DFT results

compound, symmetry, case, method, remark, bulk modulus [GPa]
B19 VPt, Pmma, -, PET-OMat-S (machine-learned potential), -, 209
tetragonal intermetallic Fe2Co, I4/mmm, -, MEAM (force field), -, 201
tetragonal intermetallic MnCo3Pd2Ni2, P-4m2, -, PET-OMat-S (machine-learned potential), -, 158
NaLiZnS2, P3m1, -, PET-OMat-S (machine-learned potential), -, 40
cubic intermetallic Ba4Pd, Pm-3m, -, DFT-r2SCAN, -, 15
monoclinic Zn8S6TeSe, Pm, -, Stillinger-Weber (force field), -, 80
tetragonal titanium molybdenum germanide TiMo4Ge3, I4/mmm, -, DFT-r2SCAN, -, 186
orthorhombic yttrium lithium germanide Y3Li4Ge4, Immm, at the lattice parameters of Y3Cu4Ge4, DFT-PBEsol, -, 85
orthorhombic Ag3ClI2, Imm2, -, PET-MAD-S 1.6 (machine-learned potential), -, 23
rhombohedral AsSb2Te4, R-3m, -, rVV10, -, 39
orthorhombic RuW3Ni2Ag2Al8, Fmmm, -, DFT-PBEsol, -, 166
tetragonal copper cobalt selenide CuCoSe2, P-4m2, -, rVV10, not the ground state, 31